Computed values

Task: estimate the r2SCAN+rVV10 result for the reaction C2H2(g) → C2H2* (addition to dangling bonds; one C atom bonds to each site) at two top atoms that face each other across a trough (bare C and bare C) on otherwise hydrogen-terminated diamond(110) (1.07 nm² surface cell).
Answer: C-C distance at the transition state (a bond that the reaction forms, shorter of two) 2.29 Å, C-C distance at the transition state (a bond that the reaction forms, longer of two) 2.96 Å and minimum possible magnitude of the imaginary frequency at the saddle point 344 cm^-1

Q: What does r²SCAN give for O interstitial in amorphous InGaZnO₄ (cooling rate 3 K/ps) (remark: a learned potential made the glass; not checked against measurements, and a related check on crystals missed)?
A: The standard deviation of the (0/-2) charge transition level over sites is 0.19 eV and the standard deviation σ of the site-resolved (0/-2) charge-state transition levels referenced to the valence-band maximum is 0.18 eV.

Q: What does PBEsol on HSE06 geometries give for interstitial H (charge +1; 4.8 Å into the amorphous SiO2 from the interface; nearest its centre are H at 0.0 Å, O at 1.0 Å and O at 1.4 Å) in a stack of SiO2 on Si0.75Ge0.25(001) strained to Si (remark: atoms' shifts narrowly missed their lab check; one small model of the interface; the alloy is an ordered stand-in)?
A: The defect-induced initial-state ΔEB(Si 2p) for one atom at a distance of 2.5 Å from the defect center is 1.11 eV, the defect-induced initial-state ΔEB(O 1s) for one atom at a distance of 2.7 Å from the defect center is 1.09 eV, the defect-induced initial-state ΔEB(O 1s) for one atom at a distance of 2.8 Å from the defect center is 0.96 eV, the defect-induced initial-state ΔEB(O 1s) for one atom at a distance of 3.0 Å from the defect center is 0.81 eV, the defect-induced initial-state ΔEB(Si 2p) for one atom at a distance of 3.1 Å from the defect center is 0.84 eV and the defect-induced initial-state ΔEB(O 1s) for one atom at a distance of 3.2 Å from the defect center is 1.02 eV.

Q: What does PBEsol on r2SCAN geometries give for Ga on Ti's site in Ti2N [P42/mnm] (rich limits set by the pure elements or spontaneous vacancies, ignoring other compounds) (remark: not checked against measurements)?
A: The heat of solution of bulk gallium at the Ti-rich limit is 3.10 eV and the heat of solution of bulk gallium at the N-rich limit is 0.89 eV.

Task: estimate the r2SCAN with HSE06 band edges result for Ag on Y's site in rhombohedral YOF [R-3m] (in the growth that favours it most, with chemical potentials relative to the elements of 0 eV for Ag and -8.27 eV for Y) (remark: a lower state may be missing; an unsure finite-size correction; not checked against measurements).
Answer: ΔEf(q = -4) with the Fermi energy at the VBM 20.45 eV

Q: What does TASK give for regular Si-Si bond + F, near the SiO₂/Si₀.₅Ge₀.₅(001) interface (Si₀.₅Ge₀.₅ strained to Si) (at a depth of 1.6 Å in the Si₀.₅Ge₀.₅ from interface 1) (remark: one site in one model; shallow levels aren't counted; the passivant doesn't stay bonded at the defect; its depth differs with its charge)?
A: The equilibrium trap charge state with the Fermi level at Ev of Si₀.₅Ge₀.₅ is 1 e and the stable defect charge state at EF = EC of Si₀.₅Ge₀.₅ is -1 e.

Q: What does HSE06 give for the magnesium-oxygen pair (Mg(Si)–O(C)) in 4H-SiC [No. 186] (4H polytype, charge +1, spin 1/2, on the hexagonal site of C and the quasi-cubic site of Si, about C1 symmetry, nucleus: Si with 4 C at 1.86 to 1.90 Å, 1.86 Å from the atom with the most spin) (remark: the isotropic part lacks core polarization)?
A: The A_iso(²⁹Si) is 26.6 MHz and the ²⁹Si anisotropic hyperfine parameter b (with A∥ = a + 2b) is -0.89 MHz.

Q: What does G0W0@ωB97X-D3(BJ)//ωB97X-D3(BJ) give for gaseous ZnCl(NC4H8) (name: chloro(pyrrolidino)zinc) (remark: not checked against measurements)?
A: The binding energy of occupied level 8 counted down from the HOMO, degenerate levels counted once is 14.0 eV, the binding energy of occupied level 9 counted down from the HOMO, degenerate levels counted once is 14.9 eV, the binding energy of occupied level 10 counted down from the HOMO, degenerate levels counted once is 15.9 eV, the binding energy of occupied level 11 counted down from the HOMO, degenerate levels counted once is 16.6 eV, the binding energy of occupied level 12 counted down from the HOMO, degenerate levels counted once is 17.7 eV and the binding energy of occupied level 13 counted down from the HOMO, degenerate levels counted once is 17.8 eV.